Simulation summary

Ti substituting for Si at the coincidence interface of C54 TiSi2(001) with Si-terminated 3C-SiC(111), one antisite atom per 0.59 nm², matched at 3:7 surface cells, rotated by 10.7°, SiC strained by 1.6% and 1%, with a the shortest axis and c the longest by GGA-PBEsol (remark: the same calculation in r2SCAN missed its lab check; an idealized interface, with no sites tried inside the SiC; includes a transfer of charge that parted faces wouldn't have) -> Rice-Wang change in the work of separation per antisite atom (negative if embrittling) (antisite atom on the SiC fracture surface) 1.45 eV
Mo-for-Si substitution at the CSL interface of tetragonal MoSi₂(110) and WC-type TaN(0001) (N-terminated), Γ = 1/0.71 nm⁻² (antisite atoms), 4:9 surface-cell registry, azimuthal rotation 0.1°, TaN strained 2.8% and 2.5% by GGA-PBEsol (remark: the same calculation in r2SCAN missed its lab check; an idealized interface, with no sites tried inside the TaN; the fracture surfaces are metastable) -> Rice-Wang change in the work of separation per antisite atom (negative if embrittling) (antisite atom on the MoSi2 fracture surface) -0.35 eV
Al-for-Ru substitution at the CSL interface of RuAl(110) and 3C-SiC(111) (Si-terminated), Γ = 1/1.64 nm⁻² (antisite atoms), 13:20 surface-cell registry, azimuthal rotation 16.1°, SiC strained 0.8% and -1.3% by r²SCAN (remark: this method missed its lab check; an idealized interface, with no sites tried inside the SiC; the host has moments that may be an artifact) -> Rice-Wang change in the work of separation per antisite atom (negative if embrittling) (antisite atom on the RuAl fracture surface) -0.70 eV, change in the work of separation per area (antisite atom on the RuAl fracture surface) -0.07 J/m²
Co substituting for Si at the coincidence interface of Si-terminated CoSi2(111) with N-terminated WC-type TaN(0001), one antisite atom per 0.86 nm², matched at 7:12 surface cells, rotated by 10.9°, TaN strained by -2.2% and -2.2% by GGA-PBEsol (remark: the same calculation in r2SCAN missed its lab check; an idealized interface, with no sites tried inside the TaN; a lower structure may exist; the clean interface may be only metastable; the conductor would break within itself first; the fracture surfaces are metastable) -> Rice-Wang change in the work of separation per antisite atom (negative if embrittling) (antisite atom on the CoSi2 fracture surface) -0.71 eV
Si substituting for W at the tetragonal WSi₂(110)/Ti-terminated TiN(111) coincidence interface, Γ = 1/0.71 nm⁻² (antisite atoms), 4:9 surface-cell registry, azimuthal rotation 0.2°, TiN strained 1.2% and 0.4% by r²SCAN (remark: this method missed its lab check; an idealized interface, with no sites tried inside the TiN; the conductor would break within itself first) -> Rice-Wang change in the work of separation per antisite atom (negative if embrittling) (antisite atom on the WSi2 fracture surface) -0.63 eV, change in the work of separation per area (antisite atom on the WSi2 fracture surface) -0.14 J/m²
Si on the Ti site at the (101) twin boundary in C54 TiSi₂, one antisite atom per 0.80 nm², with a the shortest axis and c the longest by GGA-PBEsol (remark: not checked against measurements) -> Rice-Wang change in the work of separation per antisite atom (negative if embrittling) (antisite atom at its most stable site on either fracture surface) -2.37 eV
Al_Sc substitutional defect at the coincidence-site interface of Al₃Sc(111) and Ta-terminated WC-structured TaN(0001), Γ = 1/0.87 nm⁻² (antisite atoms), 1:4 surface-cell registry, azimuthal rotation 0°, TaN strained -1.6% and -1.6% by RPBE (remark: the same calculation in r2SCAN missed its lab check; an idealized interface, with no sites tried inside the TaN; the conductor would break within itself first) -> Rice-Wang change in the work of separation per antisite atom (negative if embrittling) (antisite atom on the Al3Sc fracture surface) 0.06 eV
Ni substituting for Al at the coincidence interface of NiAl(110) with Ta-terminated WC-type TaN(0001), one antisite atom per 1.51 nm², matched at 13:20 surface cells, rotated by 16.1°, TaN strained by 1.5% and -0.6% by RPBE (remark: the same calculation in r2SCAN missed its lab check; an idealized interface, with no sites tried inside the TaN; the conductor would break within itself first) -> Rice-Wang change in the work of separation per antisite atom (negative if embrittling) (antisite atom on the TaN fracture surface) 1.46 eV
Si substituting for Co at the coincidence interface of Si-terminated CoSi2(111) with Si-terminated 3C-SiC(111), Γ = 1/1.10 nm⁻² (antisite atoms), 9:13 surface-cell registry, azimuthal rotation 13.9°, SiC strained 1.5% and 1.5% by GGA-PBEsol (remark: the same calculation in r2SCAN missed its lab check; an idealized interface, with no sites tried inside the SiC) -> Rice-Wang change in the work of separation per antisite atom (negative if embrittling) (antisite atom on the CoSi2 fracture surface) -1.38 eV
Sc on the Al site at the coincidence interface between Al₃Sc(111) and N-terminated TiN(111), Γ = 1/0.87 nm⁻² (antisite atoms), 1:4 surface-cell registry, azimuthal rotation 0°, TiN strained -3.4% and -3.4% by r²SCAN (remark: this method missed its lab check; an idealized interface, with no sites tried inside the TiN; the conductor would break within itself first) -> Rice-Wang change in the work of separation per antisite atom (negative if embrittling) (antisite atom on the TiN fracture surface) -3.27 eV, change in the work of separation per area (antisite atom on the TiN fracture surface) -0.60 J/m²
Si in place of Co at the Σ = 5 (310) symmetric tilt grain boundary (tilt axis [001]) in fluorite CoSi₂, boundary-plane supercell of 0.89 nm² containing one antisite atom by GGA-PBEsol (remark: not checked against measurements; the fracture surfaces are metastable) -> Rice-Wang change in the work of separation per antisite atom (negative if embrittling) (antisite atom at its most stable site on either fracture surface) -1.01 eV
Sc substituting for Al at the coincidence interface of Al3Sc(111) with Si-terminated 3C-SiC(111), Γ = 1/1.16 nm⁻² (antisite atoms), 4:13 surface-cell registry, azimuthal rotation 13.9°, SiC strained 4.1% and 4.1% by RPBE (remark: the same calculation in r2SCAN missed its lab check; an idealized interface, with no sites tried inside the SiC; the conductor would break within itself first) -> Rice-Wang change in the work of separation per antisite atom (negative if embrittling) (antisite atom on the Al3Sc fracture surface) 1.18 eV
Si on the Ni site at the (101) twin boundary in MnP-type NiSi, boundary-plane supercell of 1.01 nm² containing one antisite atom by r²SCAN (remark: not checked against measurements; the fracture surfaces are metastable) -> Rice-Wang change in the work of separation per antisite atom (negative if embrittling) (antisite atom left where the cleavage finds it) -0.80 eV, change in the work of separation per area (antisite atom left where the cleavage finds it) -0.13 J/m², free-surface segregation energy from a substitutional site in bulk NiSi (negative if bound) (antisite atom left where the cleavage finds it) -2.66 eV
Si substituting for Co at the coincidence interface of Si-terminated CoSi2(111) with bcc Ta(110), interfacial area of 1.22 nm² per antisite, 5:8 surface-cell matching, rotated 24.7°, strains of 0.5% and -1.5% applied to Ta by r²SCAN (remark: this method missed its lab check; an idealized interface, with no sites tried inside the Ta; the conductor would break within itself first) -> Rice-Wang change in the work of separation per antisite atom (negative if embrittling) (antisite atom on the Ta fracture surface) -1.03 eV, change in the work of separation per area (antisite atom on the Ta fracture surface) -0.13 J/m²
Si substituting for Ni at the coincidence interface of Si-terminated NiSi2(111) with Ta-terminated WC-type TaN(0001), Γ = 1/0.88 nm⁻² (antisite atoms), 7:12 surface-cell registry, azimuthal rotation 10.9°, TaN strained -1% and -1% by RPBE (remark: the same calculation in r2SCAN missed its lab check; an idealized interface, with no sites tried inside the TaN; the conductor would break within itself first) -> Rice-Wang change in the work of separation per antisite atom (negative if embrittling) (antisite atom on the NiSi2 fracture surface) 0.27 eV
Al_Ir at the Σ5 (310)[001] STGB of CsCl-type IrAl, boundary-plane supercell of 0.85 nm² containing one antisite atom by r²SCAN (remark: not checked against measurements) -> Rice-Wang change in the work of separation per antisite atom (negative if embrittling) (antisite atom at its most stable site on either fracture surface) -1.51 eV, change in the work of separation per area (antisite atom at its most stable site on either fracture surface) -0.28 J/m², free-surface segregation energy from a substitutional site in bulk IrAl (negative if bound) (antisite atom at its most stable site on either fracture surface) -3.18 eV
Si substituting for Co at the coincidence interface of Si-terminated CoSi2(111) with Ru(0001), interfacial area of 0.86 nm² per antisite, 7:13 surface-cell matching, rotated 5.2°, strains of 2% and 2% applied to Ru by r²SCAN (remark: this method missed its lab check; an idealized interface, with no sites tried inside the Ru; the conductor would break within itself first) -> Rice-Wang change in the work of separation per antisite atom (negative if embrittling) (antisite atom on the Ru fracture surface) -0.11 eV, change in the work of separation per area (antisite atom on the Ru fracture surface) -0.02 J/m²
Ni substituting for Si at the coincidence interface of Pnma NiSi(010) with Ta-terminated WC-type TaN(0001), Γ = 1/1.42 nm⁻² (antisite atoms), 5:19 surface-cell registry, azimuthal rotation 7.4°, TaN strained 3.5% and -3% by RPBE (remark: the same calculation in r2SCAN missed its lab check; an idealized interface, with no sites tried inside the TaN; the conductor would break within itself first) -> Rice-Wang change in the work of separation per antisite atom (negative if embrittling) (antisite atom on the TaN fracture surface) 0.41 eV
Al-site Ni at the [11̄0] symmetric tilt Σ3 (112) grain boundary in CsCl-type NiAl, boundary-plane supercell of 0.80 nm² containing one antisite atom by GGA-PBEsol (remark: not checked against measurements) -> Rice-Wang change in the work of separation per antisite atom (negative if embrittling) (antisite atom at its most stable site on either fracture surface) 0.38 eV
Co substituting for Si at the coincidence interface of B20 CoSi(001) with bcc Ta(110), interfacial area of 1.15 nm² per antisite, 6:15 surface-cell matching, rotated 1°, strains of 2.7% and -3.2% applied to Ta by GGA-PBEsol (remark: the same calculation in r2SCAN missed its lab check; an idealized interface, with no sites tried inside the Ta; a lower structure may exist; the interface was relaxed in a higher electronic state; the conductor would break within itself first) -> Rice-Wang change in the work of separation per antisite atom (negative if embrittling) (antisite atom on the Ta fracture surface) 2.11 eV
Cu substituting for Al at the coincidence interface of Al-terminated θ-CuAl2(001) with TiN(001), Γ = 1/0.72 nm⁻² (antisite atoms), 1:4 surface-cell registry, azimuthal rotation 0°, TiN strained 0.3% and 0.3% by RPBE (remark: the same calculation in r2SCAN missed its lab check; an idealized interface, with no sites tried inside the TiN) -> Rice-Wang change in the work of separation per antisite atom (negative if embrittling) (antisite atom on the TiN fracture surface) 2.43 eV
Si substituting for Ti at the coincidence interface of C54 TiSi2(001) with two sheets of graphene, one antisite atom per 0.59 nm², matched at 1:4 surface cells, rotated by 0.1°, graphene strained by -2.8% and -3.4%, with a the shortest axis and c the longest by r2SCAN+rVV10 (remark: the same calculation in r2SCAN missed its lab check; an idealized interface, with no sites tried inside the graphene) -> Rice-Wang change in the work of separation per antisite atom (negative if embrittling) (antisite atom on the TiSi2 fracture surface) -0.64 eV, change in the work of separation per area (antisite atom on the TiSi2 fracture surface) -0.17 J/m²
Co substituting for Si at the coincidence interface of Si-terminated CoSi2(111) with two sheets of graphene, one antisite defect per 1.10 nm², 3:7 surface-cell match, 10.9° rotation, graphene strains of 0.1% and 0.1% by r2SCAN+rVV10 (remark: the same calculation in r2SCAN missed its lab check; an idealized interface, with no sites tried inside the graphene) -> Rice-Wang change in the work of separation per antisite atom (negative if embrittling) (antisite atom on the CoSi2 fracture surface) -0.03 eV, change in the work of separation per area (antisite atom on the CoSi2 fracture surface) 0.00 J/m²
Mo substituting for Si at the coincidence interface of tetragonal MoSi2(110) with TiN(001), Γ = 1/1.06 nm⁻² (antisite atoms), 6:12 surface-cell registry, azimuthal rotation 1.7°, TiN strained 2.7% and -3.8% by GGA-PBEsol (remark: the same calculation in r2SCAN missed its lab check; an idealized interface, with no sites tried inside the TiN) -> Rice-Wang change in the work of separation per antisite atom (negative if embrittling) (antisite atom on the TiN fracture surface) 6.38 eV
Si substituting for Mo at the coincidence interface of tetragonal MoSi2(110) with β-Si3N4(0001), Γ = 1/0.53 nm⁻² (antisite atoms), 3:1 surface-cell registry, azimuthal rotation 29.9°, Si₃N₄ strained 3.1% and 2.8% by RPBE (remark: the same calculation in r2SCAN missed its lab check; an idealized interface, with no sites tried inside the Si3N4; the two sides sheared, so it depends on the coverage; the fracture surfaces are metastable; includes a transfer of charge that parted faces wouldn't have) -> Rice-Wang change in the work of separation per antisite atom (negative if embrittling) (antisite atom on the Si3N4 fracture surface) 0.39 eV
Co-for-Al substitution at the CSL interface of CoAl(110) and 3C-SiC(111) (Si-terminated), Γ = 1/0.90 nm⁻² (antisite atoms), 8:11 surface-cell registry, azimuthal rotation 12.4°, SiC strained 3.1% and -3.3% by GGA-PBEsol (remark: the same calculation in r2SCAN missed its lab check; an idealized interface, with no sites tried inside the SiC; the host has moments that may be an artifact; the interface was relaxed in a higher electronic state) -> Rice-Wang change in the work of separation per antisite atom (negative if embrittling) (antisite atom on the CoAl fracture surface) 0.33 eV
Cu on the Al site at the (101)[010] symmetric tilt grain boundary in θ-CuAl₂, boundary-plane supercell of 0.92 nm² containing one antisite atom by r²SCAN (remark: not checked against measurements; a lower structure of the clean boundary exists) -> Rice-Wang change in the work of separation per antisite atom (negative if embrittling) (antisite atom left where the cleavage finds it) 0.58 eV, change in the work of separation per area (antisite atom left where the cleavage finds it) 0.10 J/m², free-surface segregation energy from a substitutional site in bulk CuAl2 (negative if bound) (antisite atom left where the cleavage finds it) 0.04 eV
Si in place of Ni at the Σ3 (111)[11̄0] symmetric tilt boundary of CaF2-structure NiSi₂, boundary-plane supercell of 0.88 nm² containing one antisite atom by GGA-PBEsol (remark: not checked against measurements) -> Rice-Wang change in the work of separation per antisite atom (negative if embrittling) (antisite atom at its most stable site on either fracture surface) 0.20 eV
Co substituting for Si at the coincidence interface of B20 CoSi(001) with O-terminated α-quartz SiO2(0001), one antisite atom per 1.54 nm², matched at 8:7 surface cells, rotated by 0°, SiO2 strained by 2.9% and 1.8% by GGA-PBEsol (remark: the same calculation in r2SCAN missed its lab check; an idealized interface, with no sites tried inside the SiO2; the partner has distorted; the host has moments that may be an artifact; the interface was relaxed in a higher electronic state; the conductor would break within itself first; the fracture surfaces are metastable; the bare oxygen-rich face may have a lower form) -> Rice-Wang change in the work of separation per antisite atom (negative if embrittling) (antisite atom on the CoSi fracture surface) -0.89 eV
Sc substituting for Al at the Σ3 (112)[1-10] symmetric tilt grain boundary in L12 Al3Sc, one antisite atom per 1.64 nm² by GGA-PBEsol (remark: not checked against measurements; the cut leaves faces that lie above the crystal's plain ones) -> Rice-Wang change in the work of separation per antisite atom (negative if embrittling) (antisite atom left where the cleavage finds it) 1.18 eV
Si replacing Mo at the (103)[010] STGB in C11b MoSi₂, boundary-plane supercell of 0.99 nm² containing one antisite atom by GGA-PBEsol (remark: not checked against measurements) -> Rice-Wang change in the work of separation per antisite atom (negative if embrittling) (antisite atom at its most stable site on either fracture surface) -3.01 eV
Al-site Ru at the [11̄0] symmetric tilt Σ3 (111) grain boundary in CsCl-type RuAl, boundary-plane supercell of 0.62 nm² containing one antisite atom by RPBE (remark: not checked against measurements; the fracture surfaces are metastable) -> Rice-Wang change in the work of separation per antisite atom (negative if embrittling) (antisite atom left where the cleavage finds it) 0.07 eV